DFT results

## RuNb4S8 (ruthenium niobium sulfide) [P6_3/mmc]
r2SCAN results
partial DOS of Ru 4d states at E_F per eV and Ru atom: 0.48
partial DOS of Nb 4d states at E_F per eV and Nb atom: 0.46
partial DOS of S 3p states at E_F per eV and S atom: 0.11

## CaIrAl2 [Pnma]
r2SCAN results
partial DOS of Ca 3d states at E_F per eV and Ca atom: 0.16
partial DOS of Ir 5d states at E_F per eV and Ir atom: 0.21
partial DOS of Al 3p states at E_F per eV and Al atom: 0.18

## Dy6Co2Al [Immm]
r2SCAN results
partial DOS of Dy 5d states at E_F per eV and Dy atom: 0.59
partial DOS of Co 3d states at E_F per eV and Co atom: 0.44
partial DOS of Al 3p states at E_F per eV and Al atom: 0.31

## Ti5TaC5 (titanium tantalum carbide) [C2/m]
r2SCAN results
partial DOS of Ti 3d states at E_F per eV and Ti atom: 0.58
partial DOS of Ta 5d states at E_F per eV and Ta atom: 0.17
partial DOS of C 2p states at E_F per eV and C atom: 0.099

## Ba3NiSn4 intermetallic [Pmmn]
r2SCAN results
partial DOS of Ba 5d states at E_F per eV and Ba atom: 0.76
partial DOS of Ni 3d states at E_F per eV and Ni atom: 0.75
partial DOS of Sn 5s states at E_F per eV and Sn atom: 0.032
partial DOS of Sn 5p states at E_F per eV and Sn atom: 0.48

## Pd2PtCu3 intermetallic [Cmmm]
r2SCAN results
partial DOS of Pd 4d states at E_F per eV and Pd atom: 0.54
partial DOS of Pt 5d states at E_F per eV and Pt atom: 0.67
partial DOS of Cu 3d states at E_F per eV and Cu atom: 0.29

## B2 GaRu
r2SCAN results
partial DOS of Ru 4d states at E_F per eV and Ru atom: 1.57
partial DOS of Ga 4s states at E_F per eV and Ga atom: 0.011
partial DOS of Ga 4p states at E_F per eV and Ga atom: 0.13

## Pd2AlSn4 intermetallic [R-3m]
r2SCAN results
partial DOS of Pd 4d states at E_F per eV and Pd atom: 0.18
partial DOS of Al 3p states at E_F per eV and Al atom: 0.19
partial DOS of Sn 5s states at E_F per eV and Sn atom: 0.10
partial DOS of Sn 5p states at E_F per eV and Sn atom: 0.34

## L12 LaTl3
r2SCAN results
partial DOS of La 5d states at E_F per eV and La atom: 0.75
partial DOS of La 4f states at E_F per eV and La atom: 0.11
partial DOS of Tl 6s states at E_F per eV and Tl atom: 0.059
partial DOS of Tl 6p states at E_F per eV and Tl atom: 0.35

## Mg3Ni2Ir3B (magnesium nickel iridium boride) [P-62m]
r2SCAN results
partial DOS of Ni 3d states at E_F per eV and Ni atom: 1.01
partial DOS of Ir 5d states at E_F per eV and Ir atom: 0.63
partial DOS of B 2p states at E_F per eV and B atom: 0.17

## Pt2AuGe4 [C2/m]
r2SCAN results
partial DOS of Pt 5d states at E_F per eV and Pt atom: 0.17
partial DOS of Au 5d states at E_F per eV and Au atom: 0.12
partial DOS of Ge 4s states at E_F per eV and Ge atom: 0.065
partial DOS of Ge 4p states at E_F per eV and Ge atom: 0.29

## Pt2Ag6Au intermetallic [C2/m]
r2SCAN results
partial DOS of Pt 5d states at E_F per eV and Pt atom: 0.31
partial DOS of Ag 4d states at E_F per eV and Ag atom: 0.047
partial DOS of Au 5d states at E_F per eV and Au atom: 0.10

## CaMg4In2 intermetallic [P4_2/mnm]
r2SCAN results
partial DOS of Ca 3d states at E_F per eV and Ca atom: 0.38
partial DOS of In 5s states at E_F per eV and In atom: 0.048
partial DOS of In 5p states at E_F per eV and In atom: 0.68

## Hf2TaAlB8 (hafnium tantalum aluminum boride) [P6/mmm]
r2SCAN results
partial DOS of Hf 5d states at E_F per eV and Hf atom: 0.39
partial DOS of Ta 5d states at E_F per eV and Ta atom: 0.46
partial DOS of Al 3p states at E_F per eV and Al atom: 0.020
partial DOS of B 2p states at E_F per eV and B atom: 0.074

## BaPt2ZnGa intermetallic [I-4m2]
r2SCAN results
partial DOS of Ba 5d states at E_F per eV and Ba atom: 0.43
partial DOS of Pt 5d states at E_F per eV and Pt atom: 0.26
partial DOS of Zn 3d states at E_F per eV and Zn atom: 0.007
partial DOS of Ga 4s states at E_F per eV and Ga atom: 0.078
partial DOS of Ga 4p states at E_F per eV and Ga atom: 0.59

## YMg5Pd2 intermetallic [Immm]
r2SCAN results
partial DOS of Y 4d states at E_F per eV and Y atom: 1.08
partial DOS of Pd 4d states at E_F per eV and Pd atom: 0.12

## Mg4InGa2 intermetallic [R-3m]
r2SCAN results
partial DOS of In 5s states at E_F per eV and In atom: 0.20
partial DOS of In 5p states at E_F per eV and In atom: 0.16
partial DOS of Ga 4s states at E_F per eV and Ga atom: 0.035
partial DOS of Ga 4p states at E_F per eV and Ga atom: 0.60

## NaCl-type protactinium monocarbide
r2SCAN results
partial DOS of Pa 6d states at E_F per eV and Pa atom: 0.38
partial DOS of Pa 5f states at E_F per eV and Pa atom: 0.88
partial DOS of C 2p states at E_F per eV and C atom: 0.23

## Fe2Co3Ga intermetallic [P-3m1]
r2SCAN results
partial DOS of Fe 3d states at E_F per eV and Fe atom: 0.076
partial DOS of Co 3d states at E_F per eV and Co atom: 0.17
partial DOS of Ga 4s states at E_F per eV and Ga atom: 0.036
partial DOS of Ga 4p states at E_F per eV and Ga atom: 0.20

## Sc2Pd3Al9 intermetallic [C2/c]
r2SCAN results
partial DOS of Sc 3d states at E_F per eV and Sc atom: 1.01
partial DOS of Pd 4d states at E_F per eV and Pd atom: 0.16
partial DOS of Al 3p states at E_F per eV and Al atom: 0.16

## Ba2CuZrSe5 (barium copper zirconium selenide) [Cmc2_1]
r2SCAN+rVV10 results
partial DOS of Ba 5d states at E_F per eV and Ba atom: 0.052
partial DOS of Cu 3d states at E_F per eV and Cu atom: 0.82
partial DOS of Zr 4d states at E_F per eV and Zr atom: 0.15
partial DOS of Se 4p states at E_F per eV and Se atom: 0.52

## La4Au intermetallic [I4/mmm]
r2SCAN results
partial DOS of La 5d states at E_F per eV and La atom: 0.91
partial DOS of La 4f states at E_F per eV and La atom: 0.11
partial DOS of Au 5d states at E_F per eV and Au atom: 0.11

## YNiPtGa intermetallic [P6_3mc]
r2SCAN results
partial DOS of Y 4d states at E_F per eV and Y atom: 0.59
partial DOS of Ni 3d states at E_F per eV and Ni atom: 0.45
partial DOS of Pt 5d states at E_F per eV and Pt atom: 0.20
partial DOS of Ga 4s states at E_F per eV and Ga atom: 0.040
partial DOS of Ga 4p states at E_F per eV and Ga atom: 0.67

## ordered Sr1.5Ca1.5Ru2O7 [P1]
r2SCAN results
partial DOS of Sr 4d states at E_F per eV and Sr atom: 0.019
partial DOS of Ca 3d states at E_F per eV and Ca atom: 0.023
partial DOS of Ru 4d states at E_F per eV and Ru atom: 0.77
partial DOS of O 2p states at E_F per eV and O atom: 0.096